DFT results

- calcium ferrite-type Al$_{2}$CaO$_{4}$, (001) plane strained biaxially by +1.5%: PBEsol energy relative to the unstrained structure 4.918 meV atom⁻¹, mean in-plane normal stress in the tension-positive convention 5.500 GPa
- Al$_{6}$Eu$_{2}$CaGe$_{6}$ [P-31m, no. 162], -4.5% biaxial strain in (0001), no Poisson relaxation: MACE-MPA-0 (machine-learned potential) energy relative to the unstrained structure 43.00 meV atom⁻¹, mean in-plane normal stress in the tension-positive convention -7.799 GPa
- Hg2Cd3Se4Te [Imm2], -1% biaxial strain in the (100) plane: PBEsol energy relative to the unstrained structure 1.518 meV atom⁻¹, mean in-plane normal stress in the tension-positive convention -0.740 GPa
- SnCa$_{2}$O$_{4}$ [Pbam, no. 55], +3% biaxial strain in (010), no Poisson relaxation: rigid-ion Morse (force field) energy relative to the unstrained structure 21.60 meV atom⁻¹, mean in-plane normal stress in the tension-positive convention 8.066 GPa